Relaxed structures from a DFT study of these cases:
- the reaction NiCl2* + CO(g) → NiCl2(CO)* at a top Ni atom (originally bonded to 5 O) on bare NiO(100)
- the reaction NiCl2(CO)* + 2 H* (on O) → Ni vacancy holding 2 H + NiCl2(CO)(g) at a top Ni atom (originally bonded to 5 O) on bare NiO(100)
- the reaction Ni* + 2 HCl(g) + CO(g) → Ni vacancy holding 2 H + NiCl2(CO)(g) at a top Ni atom (originally bonded to 5 O) on bare NiO(100)
- the etch reaction NiO(s) + 2 HCl(g) + CO(g) → NiCl2(CO)(g) + H2O(g) of bulk NiO (Fm-3m)
- a top Ni atom (originally bonded to 5 O) carrying 2 Cl (the surface has 2 H on its O atoms) on bare NiO(100)
- a top Ni atom (originally bonded to 5 O) carrying 2 Cl and 1 CO (the surface has 2 H on its O atoms) on bare NiO(100)

They can include metastable forms and reference structures, such as a clean host or a free molecule. Learned potentials proposed many of the starting structures, and made any amorphous part.

A slab (Cl2H2Ni80O80), relaxed in r2SCAN+rVV10 with the first 64 atoms held:
164
Lattice="11.7531 0 0 2.9383 11.7208 0 0 0 27.5" pbc="T T F"
O 0 0.001 6
O 2.938 0.001 6
O 5.876 0.001 6
O 8.815 0.001 6
Ni 1.469 1.471 6.013
Ni 4.407 1.471 6.012
Ni 7.346 1.471 6.012
Ni 10.284 1.471 6.012
O 2.938 2.932 6
O 5.876 2.932 6
O 8.815 2.932 6
O 11.753 2.932 6
Ni 1.469 4.401 6.013
Ni 4.407 4.401 6.013
Ni 7.346 4.401 6.013
Ni 10.284 4.401 6.013
O 2.938 5.862 6
O 5.876 5.862 6
O 8.815 5.862 6
O 11.753 5.862 6
Ni 4.407 7.331 6.013
Ni 7.346 7.331 6.013
Ni 10.284 7.331 6.013
Ni 13.222 7.331 6.013
O 2.938 8.792 6
O 5.877 8.792 6
O 8.815 8.792 6
O 11.753 8.792 6
Ni 4.407 10.261 6.013
Ni 7.346 10.261 6.013
Ni 10.284 10.261 6.013
Ni 13.222 10.261 6.013
Ni 2.938 2.915 8.049
Ni 5.877 2.915 8.049
Ni 8.815 2.915 8.049
Ni 11.753 2.915 8.049
Ni 2.938 5.845 8.049
Ni 5.877 5.845 8.049
Ni 8.815 5.845 8.049
Ni 11.753 5.845 8.049
Ni 2.938 8.775 8.049
Ni 5.877 8.775 8.049
Ni 8.815 8.775 8.049
Ni 11.753 8.775 8.049
Ni 2.938 11.705 8.049
Ni 5.876 11.705 8.049
Ni 8.815 11.705 8.049
Ni 11.753 11.705 8.049
O 1.469 1.448 8.062
O 4.407 1.448 8.061
O 7.346 1.448 8.061
O 10.284 1.448 8.062
O 1.469 4.378 8.062
O 4.407 4.378 8.062
O 7.346 4.378 8.062
O 10.284 4.378 8.062
O 4.407 7.308 8.062
O 7.346 7.308 8.062
O 10.284 7.308 8.062
O 13.222 7.308 8.062
O 4.407 10.238 8.062
O 7.346 10.238 8.062
O 10.284 10.238 8.062
O 13.222 10.238 8.062
Ni 1.471 1.441 10.129
Ni 4.405 1.443 10.129
Ni 7.346 1.441 10.127
Ni 10.287 1.44 10.127
O 2.942 2.908 10.131
O 5.875 2.908 10.131
O 8.812 2.906 10.127
O 11.756 2.906 10.127
Ni 1.474 4.377 10.137
Ni 4.404 4.379 10.135
Ni 7.343 4.371 10.136
Ni 10.285 4.369 10.123
O 2.93 5.828 10.138
O 5.888 5.828 10.135
O 8.81 5.837 10.129
O 11.752 5.838 10.123
Ni 4.401 7.301 10.122
Ni 7.344 7.301 10.129
Ni 10.284 7.302 10.125
Ni 13.227 7.302 10.144
O 2.932 8.773 10.141
O 5.888 8.775 10.136
O 8.81 8.767 10.128
O 11.753 8.767 10.125
Ni 4.405 10.224 10.137
Ni 7.341 10.232 10.137
Ni 10.285 10.233 10.123
Ni 13.229 10.226 10.137
O 2.943 11.695 10.131
O 5.875 11.694 10.132
O 8.812 11.697 10.128
O 11.755 11.697 10.127
O 4.424 7.292 12.112
O 1.472 1.433 12.195
O 4.408 1.437 12.197
O 7.349 1.437 12.194
O 10.29 1.433 12.191
Ni 2.936 2.905 12.206
Ni 5.879 2.901 12.211
Ni 8.818 2.891 12.199
Ni 11.76 2.899 12.206
O 1.481 4.368 12.208
O 4.421 4.381 12.213
O 7.33 4.382 12.221
O 10.275 4.351 12.183
Ni 8.817 5.818 12.201
Ni 11.752 5.82 12.191
Ni 5.842 5.862 12.215
O 7.329 7.296 12.215
O 10.27 7.296 12.184
O 13.212 7.293 12.236
Ni 5.844 8.72 12.214
Ni 8.816 8.769 12.2
Ni 11.752 8.765 12.194
O 4.422 10.209 12.217
O 7.329 10.21 12.226
O 10.276 10.24 12.184
O 13.235 10.22 12.21
Ni 2.94 11.681 12.205
Ni 5.878 11.687 12.214
Ni 8.814 11.696 12.199
Ni 11.762 11.686 12.204
Ni 2.962 5.873 12.26
Ni 2.963 8.709 12.269
Ni 1.47 1.428 14.247
Ni 4.408 1.428 14.248
Ni 7.36 1.406 14.244
Ni 10.298 1.406 14.243
Ni 4.379 4.297 14.236
Ni 10.299 4.326 14.236
O 11.696 5.776 14.206
Ni 7.484 7.275 14.22
Ni 10.29 7.275 14.237
O 11.697 8.782 14.209
Ni 10.297 10.223 14.235
Ni 4.38 10.263 14.244
O 2.935 2.878 14.255
O 5.876 2.866 14.261
O 8.841 2.856 14.255
O 11.758 2.878 14.253
Ni 7.425 4.257 14.269
Ni 1.451 4.353 14.266
O 2.935 5.744 14.293
O 8.845 5.803 14.251
Ni 13.046 7.28 14.32
O 2.934 8.828 14.305
O 8.843 8.756 14.251
Ni 13.205 10.208 14.268
Ni 7.423 10.297 14.278
O 2.939 11.689 14.254
O 5.874 11.698 14.266
O 8.838 11.7 14.255
O 11.76 11.68 14.252
O 6.03 5.693 14.358
O 6.025 8.869 14.361
H 5.743 6.068 15.22
H 5.74 8.488 15.222
Ni 3.493 7.28 15.42
Cl 13.333 7.272 16.645
Cl 5.266 7.271 16.83

A slab (Cl2H2Ni80O80), relaxed in r2SCAN+rVV10 with the first 64 atoms held:
164
Lattice="11.7531 0 0 2.9383 11.7208 0 0 0 27.5" pbc="T T F"
O 0 0.001 6
O 2.938 0.001 6
O 5.876 0.001 6
O 8.815 0.001 6
Ni 1.469 1.471 6.013
Ni 4.407 1.471 6.012
Ni 7.346 1.471 6.012
Ni 10.284 1.471 6.012
O 2.938 2.932 6
O 5.876 2.932 6
O 8.815 2.932 6
O 11.753 2.932 6
Ni 1.469 4.401 6.013
Ni 4.407 4.401 6.013
Ni 7.346 4.401 6.013
Ni 10.284 4.401 6.013
O 2.938 5.862 6
O 5.876 5.862 6
O 8.815 5.862 6
O 11.753 5.862 6
Ni 4.407 7.331 6.013
Ni 7.346 7.331 6.013
Ni 10.284 7.331 6.013
Ni 13.222 7.331 6.013
O 2.938 8.792 6
O 5.877 8.792 6
O 8.815 8.792 6
O 11.753 8.792 6
Ni 4.407 10.261 6.013
Ni 7.346 10.261 6.013
Ni 10.284 10.261 6.013
Ni 13.222 10.261 6.013
Ni 2.938 2.915 8.049
Ni 5.877 2.915 8.049
Ni 8.815 2.915 8.049
Ni 11.753 2.915 8.049
Ni 2.938 5.845 8.049
Ni 5.877 5.845 8.049
Ni 8.815 5.845 8.049
Ni 11.753 5.845 8.049
Ni 2.938 8.775 8.049
Ni 5.877 8.775 8.049
Ni 8.815 8.775 8.049
Ni 11.753 8.775 8.049
Ni 2.938 11.705 8.049
Ni 5.876 11.705 8.049
Ni 8.815 11.705 8.049
Ni 11.753 11.705 8.049
O 1.469 1.448 8.062
O 4.407 1.448 8.061
O 7.346 1.448 8.061
O 10.284 1.448 8.062
O 1.469 4.378 8.062
O 4.407 4.378 8.062
O 7.346 4.378 8.062
O 10.284 4.378 8.062
O 4.407 7.308 8.062
O 7.346 7.308 8.062
O 10.284 7.308 8.062
O 13.222 7.308 8.062
O 4.407 10.238 8.062
O 7.346 10.238 8.062
O 10.284 10.238 8.062
O 13.222 10.238 8.062
Ni 1.468 1.439 10.125
Ni 4.41 1.442 10.125
Ni 7.346 1.443 10.125
Ni 10.285 1.44 10.126
O 2.942 2.908 10.129
O 5.874 2.912 10.133
O 8.812 2.909 10.13
O 11.751 2.907 10.126
Ni 1.471 4.373 10.131
Ni 4.406 4.377 10.145
Ni 7.342 4.377 10.14
Ni 10.281 4.374 10.126
O 2.928 5.826 10.147
O 5.884 5.825 10.142
O 8.811 5.839 10.133
O 11.754 5.84 10.128
Ni 4.408 7.3 10.123
Ni 7.339 7.305 10.136
Ni 10.283 7.302 10.128
Ni 13.226 7.298 10.142
O 2.926 8.773 10.133
O 5.883 8.772 10.134
O 8.816 8.766 10.127
O 11.759 8.764 10.132
Ni 4.412 10.225 10.132
Ni 7.343 10.229 10.131
Ni 10.286 10.231 10.124
Ni 13.227 10.228 10.136
O 2.939 11.693 10.13
O 5.876 11.7 10.125
O 8.82 11.699 10.124
O 11.758 11.695 10.129
O 4.398 7.282 12.112
O 1.458 1.429 12.187
O 4.412 1.44 12.189
O 7.355 1.436 12.19
O 10.28 1.43 12.194
Ni 2.934 2.895 12.199
Ni 5.88 2.905 12.209
Ni 8.811 2.9 12.204
Ni 11.745 2.892 12.195
O 1.474 4.367 12.195
O 7.326 4.388 12.231
O 10.275 4.359 12.189
Ni 8.806 5.834 12.216
Ni 11.75 5.824 12.199
Ni 5.832 5.871 12.229
O 7.338 7.296 12.209
O 10.282 7.3 12.192
Ni 2.974 8.713 12.207
Ni 8.819 8.769 12.198
Ni 11.762 8.758 12.209
O 4.409 10.224 12.202
O 7.359 10.238 12.186
O 10.295 10.232 12.188
O 13.247 10.205 12.23
Ni 2.94 11.677 12.211
Ni 5.886 11.692 12.195
Ni 8.822 11.695 12.198
Ni 11.76 11.685 12.2
O 4.404 4.376 12.256
Ni 2.959 5.851 12.253
O 13.23 7.285 12.251
Ni 5.854 8.738 12.263
Ni 1.463 1.4 14.237
Ni 4.416 1.41 14.239
Ni 7.35 1.408 14.241
Ni 10.287 1.409 14.243
O 2.904 2.838 14.226
O 5.899 2.858 14.241
O 11.725 2.862 14.249
Ni 1.394 4.27 14.234
Ni 10.271 4.346 14.241
O 11.711 5.787 14.223
Ni 10.281 7.277 14.243
Ni 7.392 7.372 14.239
O 8.864 8.759 14.247
O 11.749 8.778 14.237
Ni 7.385 10.246 14.244
Ni 10.288 10.216 14.238
Ni 4.498 10.251 14.232
O 5.886 11.719 14.244
O 8.828 2.868 14.259
Ni 4.382 4.229 14.323
Ni 7.409 4.289 14.281
O 2.811 5.683 14.31
O 6.027 5.782 14.329
O 8.821 5.823 14.263
Ni 13.122 7.271 14.338
O 2.939 8.768 14.265
O 5.99 8.873 14.285
Ni 13.184 10.264 14.278
O 2.939 11.659 14.267
O 8.839 11.689 14.251
O 11.754 11.682 14.256
H 3.607 8.194 14.674
H 5.537 6.129 15.087
Ni 2.99 6.036 16.13
Cl 4.379 4.488 16.749
Cl 13.096 7.228 16.814

A slab (Cl2H2Ni80O80), relaxed in r2SCAN+rVV10 with the first 64 atoms held:
164
Lattice="11.7531 0 0 2.9383 11.7208 0 0 0 27.5" pbc="T T F"
O 0 0.001 6
O 2.938 0.001 6
O 5.876 0.001 6
O 8.815 0.001 6
Ni 1.469 1.471 6.013
Ni 4.407 1.471 6.012
Ni 7.346 1.471 6.012
Ni 10.284 1.471 6.012
O 2.938 2.932 6
O 5.876 2.932 6
O 8.815 2.932 6
O 11.753 2.932 6
Ni 1.469 4.401 6.013
Ni 4.407 4.401 6.013
Ni 7.346 4.401 6.013
Ni 10.284 4.401 6.013
O 2.938 5.862 6
O 5.876 5.862 6
O 8.815 5.862 6
O 11.753 5.862 6
Ni 4.407 7.331 6.013
Ni 7.346 7.331 6.013
Ni 10.284 7.331 6.013
Ni 13.222 7.331 6.013
O 2.938 8.792 6
O 5.877 8.792 6
O 8.815 8.792 6
O 11.753 8.792 6
Ni 4.407 10.261 6.013
Ni 7.346 10.261 6.013
Ni 10.284 10.261 6.013
Ni 13.222 10.261 6.013
Ni 2.938 2.915 8.049
Ni 5.877 2.915 8.049
Ni 8.815 2.915 8.049
Ni 11.753 2.915 8.049
Ni 2.938 5.845 8.049
Ni 5.877 5.845 8.049
Ni 8.815 5.845 8.049
Ni 11.753 5.845 8.049
Ni 2.938 8.775 8.049
Ni 5.877 8.775 8.049
Ni 8.815 8.775 8.049
Ni 11.753 8.775 8.049
Ni 2.938 11.705 8.049
Ni 5.876 11.705 8.049
Ni 8.815 11.705 8.049
Ni 11.753 11.705 8.049
O 1.469 1.448 8.062
O 4.407 1.448 8.061
O 7.346 1.448 8.061
O 10.284 1.448 8.062
O 1.469 4.378 8.062
O 4.407 4.378 8.062
O 7.346 4.378 8.062
O 10.284 4.378 8.062
O 4.407 7.308 8.062
O 7.346 7.308 8.062
O 10.284 7.308 8.062
O 13.222 7.308 8.062
O 4.407 10.238 8.062
O 7.346 10.238 8.062
O 10.284 10.238 8.062
O 13.222 10.238 8.062
Ni 1.473 1.438 10.134
Ni 4.404 1.442 10.136
Ni 7.343 1.446 10.129
Ni 10.288 1.438 10.128
O 2.943 2.908 10.137
O 5.872 2.909 10.14
O 8.816 2.908 10.129
O 11.757 2.902 10.128
Ni 1.473 4.371 10.131
Ni 4.406 4.375 10.147
Ni 7.342 4.372 10.138
Ni 10.285 4.367 10.122
O 2.931 5.824 10.131
O 5.885 5.824 10.142
O 8.812 5.837 10.128
O 11.75 5.834 10.12
Ni 4.408 7.3 10.117
Ni 7.343 7.3 10.132
Ni 10.283 7.302 10.122
Ni 13.225 7.303 10.118
O 2.936 8.776 10.131
O 5.888 8.779 10.141
O 8.812 8.768 10.128
O 11.75 8.77 10.119
Ni 4.408 10.227 10.146
Ni 7.342 10.233 10.139
Ni 10.283 10.238 10.122
Ni 13.227 10.231 10.132
O 2.945 11.693 10.135
O 5.873 11.694 10.141
O 8.81 11.699 10.131
O 11.752 11.703 10.126
O 4.422 7.287 12.104
O 1.469 1.426 12.204
O 4.402 1.435 12.209
O 7.346 1.446 12.197
O 10.29 1.432 12.194
Ni 2.936 2.903 12.218
Ni 5.87 2.912 12.228
Ni 8.82 2.893 12.2
Ni 11.762 2.89 12.205
O 1.474 4.37 12.2
O 7.34 4.383 12.218
O 10.288 4.352 12.187
Ni 8.824 5.819 12.2
Ni 11.751 5.817 12.187
Ni 2.96 5.869 12.221
Ni 5.842 5.857 12.232
O 7.341 7.295 12.206
O 10.283 7.296 12.181
O 13.202 7.296 12.162
Ni 2.965 8.712 12.231
Ni 5.846 8.721 12.224
Ni 8.822 8.772 12.198
Ni 11.747 8.774 12.183
O 7.337 10.212 12.222
O 10.282 10.244 12.185
O 13.225 10.224 12.198
Ni 2.942 11.674 12.217
Ni 5.872 11.676 12.234
Ni 8.813 11.703 12.202
Ni 11.758 11.695 12.202
O 4.408 4.381 12.268
O 4.416 10.204 12.26
Ni 7.351 1.422 14.249
Ni 10.296 1.402 14.247
Ni 1.445 4.332 14.249
Ni 10.313 4.325 14.239
O 8.895 5.796 14.248
O 11.74 5.798 14.239
O 2.827 5.85 14.225
Ni 7.532 7.284 14.227
Ni 10.31 7.278 14.232
Ni 13.099 7.299 14.176
O 2.823 8.74 14.243
O 8.886 8.772 14.248
O 11.721 8.763 14.235
Ni 10.305 10.233 14.237
Ni 1.47 1.404 14.257
Ni 4.4 1.44 14.259
O 2.91 2.88 14.257
O 5.872 2.886 14.266
O 8.846 2.856 14.254
O 11.758 2.87 14.256
Ni 7.437 4.263 14.263
O 6.162 5.794 14.346
O 6.136 8.793 14.324
Ni 4.34 10.205 14.333
Ni 13.196 10.216 14.25
Ni 7.432 10.301 14.273
O 2.928 11.672 14.262
O 5.867 11.676 14.28
O 8.835 11.713 14.257
O 11.754 11.687 14.254
Ni 4.342 4.332 14.356
H 5.726 5.893 15.219
H 5.698 8.612 15.183
Ni 3.553 7.205 15.385
Cl 4.327 5.292 16.605
Cl 4.369 8.888 16.686

A slab (CCl2H2Ni80O81), relaxed in r2SCAN+rVV10 with the first 64 atoms held:
166
Lattice="11.7531 0 0 2.9383 11.7208 0 0 0 27.5" pbc="T T F"
O 0 0.001 6
O 2.938 0.001 6
O 5.876 0.001 6
O 8.815 0.001 6
Ni 1.469 1.471 6.013
Ni 4.407 1.471 6.012
Ni 7.346 1.471 6.012
Ni 10.284 1.471 6.012
O 2.938 2.932 6
O 5.876 2.932 6
O 8.815 2.932 6
O 11.753 2.932 6
Ni 1.469 4.401 6.013
Ni 4.407 4.401 6.013
Ni 7.346 4.401 6.013
Ni 10.284 4.401 6.013
O 2.938 5.862 6
O 5.876 5.862 6
O 8.815 5.862 6
O 11.753 5.862 6
Ni 4.407 7.331 6.013
Ni 7.346 7.331 6.013
Ni 10.284 7.331 6.013
Ni 13.222 7.331 6.013
O 2.938 8.792 6
O 5.877 8.792 6
O 8.815 8.792 6
O 11.753 8.792 6
Ni 4.407 10.261 6.013
Ni 7.346 10.261 6.013
Ni 10.284 10.261 6.013
Ni 13.222 10.261 6.013
Ni 2.938 2.915 8.049
Ni 5.877 2.915 8.049
Ni 8.815 2.915 8.049
Ni 11.753 2.915 8.049
Ni 2.938 5.845 8.049
Ni 5.877 5.845 8.049
Ni 8.815 5.845 8.049
Ni 11.753 5.845 8.049
Ni 2.938 8.775 8.049
Ni 5.877 8.775 8.049
Ni 8.815 8.775 8.049
Ni 11.753 8.775 8.049
Ni 2.938 11.705 8.049
Ni 5.876 11.705 8.049
Ni 8.815 11.705 8.049
Ni 11.753 11.705 8.049
O 1.469 1.448 8.062
O 4.407 1.448 8.061
O 7.346 1.448 8.061
O 10.284 1.448 8.062
O 1.469 4.378 8.062
O 4.407 4.378 8.062
O 7.346 4.378 8.062
O 10.284 4.378 8.062
O 4.407 7.308 8.062
O 7.346 7.308 8.062
O 10.284 7.308 8.062
O 13.222 7.308 8.062
O 4.407 10.238 8.062
O 7.346 10.238 8.062
O 10.284 10.238 8.062
O 13.222 10.238 8.062
Ni 1.467 1.439 10.123
Ni 4.409 1.443 10.123
Ni 7.347 1.443 10.124
Ni 10.285 1.44 10.126
O 2.941 2.909 10.129
O 5.873 2.913 10.13
O 8.812 2.908 10.129
O 11.753 2.909 10.127
Ni 1.472 4.376 10.134
Ni 4.404 4.38 10.147
Ni 7.343 4.377 10.137
Ni 10.28 4.374 10.125
O 5.884 5.825 10.138
O 8.812 5.839 10.131
O 11.755 5.839 10.13
Ni 4.406 7.299 10.126
Ni 7.339 7.306 10.133
Ni 10.284 7.301 10.128
Ni 13.229 7.296 10.146
O 2.927 8.771 10.138
O 5.883 8.773 10.135
O 8.818 8.766 10.125
O 11.759 8.762 10.132
Ni 4.41 10.224 10.133
Ni 7.343 10.229 10.128
Ni 10.287 10.231 10.123
Ni 13.228 10.226 10.138
O 2.938 11.693 10.13
O 5.875 11.7 10.124
O 8.818 11.7 10.121
O 11.758 11.695 10.128
O 2.928 5.826 10.153
O 4.404 7.288 12.117
O 1.458 1.429 12.182
O 4.41 1.439 12.188
O 7.356 1.434 12.187
O 10.281 1.432 12.195
Ni 2.927 2.899 12.194
Ni 5.878 2.906 12.2
Ni 8.808 2.899 12.202
Ni 11.746 2.895 12.197
O 1.473 4.371 12.21
O 7.327 4.386 12.228
O 10.27 4.357 12.185
Ni 8.804 5.832 12.213
Ni 11.75 5.818 12.197
Ni 5.836 5.869 12.223
O 7.346 7.302 12.202
O 10.284 7.293 12.194
Ni 2.976 8.712 12.218
Ni 8.82 8.769 12.195
Ni 11.761 8.757 12.207
O 4.409 10.225 12.202
O 7.36 10.241 12.179
O 10.291 10.235 12.184
O 13.244 10.205 12.231
Ni 2.938 11.676 12.212
Ni 5.883 11.692 12.191
Ni 8.822 11.697 12.193
Ni 11.762 11.684 12.199
O 4.399 4.375 12.262
Ni 2.966 5.857 12.286
O 13.233 7.284 12.259
Ni 5.857 8.739 12.263
Ni 1.456 1.401 14.232
Ni 4.417 1.41 14.234
Ni 7.348 1.406 14.237
Ni 10.286 1.41 14.241
O 2.864 2.849 14.204
O 5.9 2.852 14.221
O 11.738 2.889 14.244
Ni 10.258 4.34 14.236
O 11.712 5.742 14.212
Ni 10.273 7.277 14.243
Ni 7.392 7.369 14.238
O 8.853 8.771 14.241
O 11.717 8.771 14.225
Ni 4.5 10.249 14.235
Ni 10.288 10.217 14.234
Ni 7.388 10.252 14.239
O 5.901 11.714 14.241
O 8.832 11.683 14.248
O 8.822 2.87 14.258
Ni 4.375 4.208 14.331
Ni 1.409 4.285 14.259
Ni 7.392 4.29 14.279
O 6.022 5.82 14.284
O 8.817 5.822 14.262
Ni 13.085 7.243 14.334
O 2.947 8.885 14.279
O 6.015 8.886 14.271
Ni 13.174 10.257 14.286
O 2.936 11.682 14.266
O 11.749 11.682 14.255
O 2.786 5.672 14.393
H 5.39 6.225 14.897
H 3.359 8.246 14.881
Ni 3.314 6.191 16.193
Cl 4.369 4.253 16.674
Cl 13.139 7.276 16.691
C 4.509 7.352 16.901
O 5.232 8.046 17.438

A slab (CCl2H2Ni80O81), relaxed in r2SCAN+rVV10 with the first 64 atoms held:
166
Lattice="11.7531 0 0 2.9383 11.7208 0 0 0 27.5" pbc="T T F"
O 0 0.001 6
O 2.938 0.001 6
O 5.876 0.001 6
O 8.815 0.001 6
Ni 1.469 1.471 6.013
Ni 4.407 1.471 6.012
Ni 7.346 1.471 6.012
Ni 10.284 1.471 6.012
O 2.938 2.932 6
O 5.876 2.932 6
O 8.815 2.932 6
O 11.753 2.932 6
Ni 1.469 4.401 6.013
Ni 4.407 4.401 6.013
Ni 7.346 4.401 6.013
Ni 10.284 4.401 6.013
O 2.938 5.862 6
O 5.876 5.862 6
O 8.815 5.862 6
O 11.753 5.862 6
Ni 4.407 7.331 6.013
Ni 7.346 7.331 6.013
Ni 10.284 7.331 6.013
Ni 13.222 7.331 6.013
O 2.938 8.792 6
O 5.877 8.792 6
O 8.815 8.792 6
O 11.753 8.792 6
Ni 4.407 10.261 6.013
Ni 7.346 10.261 6.013
Ni 10.284 10.261 6.013
Ni 13.222 10.261 6.013
Ni 2.938 2.915 8.049
Ni 5.877 2.915 8.049
Ni 8.815 2.915 8.049
Ni 11.753 2.915 8.049
Ni 2.938 5.845 8.049
Ni 5.877 5.845 8.049
Ni 8.815 5.845 8.049
Ni 11.753 5.845 8.049
Ni 2.938 8.775 8.049
Ni 5.877 8.775 8.049
Ni 8.815 8.775 8.049
Ni 11.753 8.775 8.049
Ni 2.938 11.705 8.049
Ni 5.876 11.705 8.049
Ni 8.815 11.705 8.049
Ni 11.753 11.705 8.049
O 1.469 1.448 8.062
O 4.407 1.448 8.061
O 7.346 1.448 8.061
O 10.284 1.448 8.062
O 1.469 4.378 8.062
O 4.407 4.378 8.062
O 7.346 4.378 8.062
O 10.284 4.378 8.062
O 4.407 7.308 8.062
O 7.346 7.308 8.062
O 10.284 7.308 8.062
O 13.222 7.308 8.062
O 4.407 10.238 8.062
O 7.346 10.238 8.062
O 10.284 10.238 8.062
O 13.222 10.238 8.062
Ni 1.468 1.438 10.122
Ni 4.409 1.443 10.124
Ni 7.347 1.443 10.124
Ni 10.285 1.439 10.126
O 2.937 2.914 10.132
O 5.874 2.913 10.13
O 8.812 2.909 10.129
O 11.754 2.912 10.126
Ni 1.471 4.373 10.14
Ni 4.405 4.378 10.145
Ni 7.342 4.379 10.138
Ni 10.279 4.376 10.124
O 5.882 5.825 10.136
O 8.812 5.839 10.13
O 11.759 5.834 10.134
Ni 4.406 7.299 10.123
Ni 7.34 7.307 10.133
Ni 10.284 7.302 10.127
Ni 13.227 7.298 10.144
O 2.927 8.77 10.137
O 5.879 8.772 10.133
O 8.818 8.768 10.124
O 11.761 8.763 10.132
Ni 4.411 10.224 10.133
Ni 7.343 10.229 10.129
Ni 10.287 10.232 10.123
Ni 13.228 10.227 10.138
O 2.938 11.692 10.13
O 5.876 11.699 10.123
O 8.819 11.702 10.121
O 11.758 11.695 10.129
O 2.923 5.821 10.156
O 4.396 7.281 12.109
O 1.463 1.429 12.178
O 4.415 1.44 12.186
O 7.359 1.436 12.187
O 10.28 1.432 12.194
Ni 2.935 2.894 12.198
Ni 5.881 2.906 12.202
Ni 8.809 2.901 12.201
Ni 11.745 2.891 12.186
O 4.399 4.376 12.25
O 7.325 4.389 12.228
O 10.27 4.363 12.184
Ni 8.802 5.837 12.212
Ni 11.747 5.825 12.202
Ni 5.834 5.873 12.221
O 7.341 7.301 12.201
O 10.283 7.298 12.19
O 13.233 7.285 12.248
Ni 2.98 8.71 12.218
Ni 8.819 8.771 12.195
Ni 11.761 8.761 12.208
O 4.408 10.221 12.202
O 7.361 10.24 12.181
O 10.294 10.236 12.185
O 13.249 10.202 12.232
Ni 2.941 11.676 12.212
Ni 5.887 11.69 12.192
Ni 8.824 11.697 12.196
Ni 11.763 11.685 12.2
O 1.465 4.364 12.273
Ni 2.96 5.852 12.272
Ni 5.856 8.738 12.262
Ni 1.467 1.394 14.222
Ni 4.421 1.411 14.238
Ni 7.353 1.411 14.237
Ni 10.285 1.409 14.242
O 2.918 2.828 14.216
O 5.908 2.86 14.227
O 11.745 2.889 14.213
Ni 10.256 4.351 14.226
O 11.687 5.796 14.221
Ni 10.27 7.285 14.243
Ni 7.388 7.373 14.236
O 8.863 8.758 14.243
O 11.733 8.776 14.232
Ni 4.507 10.24 14.234
Ni 7.392 10.248 14.242
Ni 10.287 10.219 14.235
O 5.891 11.718 14.239
O 8.84 11.694 14.249
O 8.83 2.874 14.257
Ni 4.394 4.238 14.314
Ni 1.4 4.286 14.318
Ni 7.396 4.296 14.279
O 2.809 5.705 14.333
O 5.985 5.808 14.292
O 8.805 5.823 14.261
Ni 13.113 7.265 14.314
O 2.935 8.86 14.293
O 6.007 8.875 14.28
Ni 13.18 10.264 14.287
O 2.939 11.685 14.264
O 11.757 11.689 14.255
H 5.405 6.258 14.922
H 3.367 8.271 14.926
C 1.283 4.153 16.243
Ni 2.63 5.502 16.265
Cl 4.433 4.345 16.714
Cl 13.231 7.317 16.729
O 12.456 3.558 17.037
